## H7YZr2 [I4_1md]
DFT-r2SCAN results
average volume per atom: 9.3 Å³/atom

## F6LiV2 [P-31c]
DFT-r2SCAN results
maximum magnetic moment on an individual atom: 2.01 μ_B
μ_0M_s: 0.60 T
magnitude of the spin polarisation of the Fermi-level density of states: 100 %
FM stabilisation energy against the most favourable competing order: 8 meV per magnetic atom

## Cs2FeLiO4 [I-4]
r²SCAN+U results
D_calc: 4.55 g cm⁻³

## LaPtBi [P-62m], no spin
DFT-PBE results
average volume per atom: 26.3 Å³/atom

## Pd2RhSi3Ti3 [Amm2]
DFT-r2SCAN results
maximum magnetic moment on an individual atom: 0.09 μ_B
μ_0M_s: 0.03 T
magnitude of the spin polarisation of the Fermi-level density of states: 12 %
FM stabilisation energy against the most favourable competing order: 1 meV per magnetic atom

## HfMnO3 [Ibca]
r²SCAN+U results
ΔE_f: -3.10 eV per atom

## AlHTe [Pca2_1]
DFT-HSE06 results
calculated E_g: 3.67 eV

## Pd4SbTe7 [P3m1]
PET-MAD, harmonic (on a structure that the potential relaxed and DFT didn't) results
wavenumber of the lowest-lying q = 0 optical phonon computed with an ML potential (negative for an unstable mode): 71 cm⁻¹
MLIP highest zone-center phonon frequency without the non-analytical correction: 184 cm⁻¹
lowest vibrational wavenumber among modes that double the unit cell (machine-learned force field, negative when imaginary): 38 cm⁻¹
largest imaginary phonon frequency from a machine-learning potential (given as negative, 0 if none): 0 cm⁻¹
maximum phonon frequency (machine-learning potential): 184 cm⁻¹
⟨ω_ph⟩ (ML potential): 113 cm⁻¹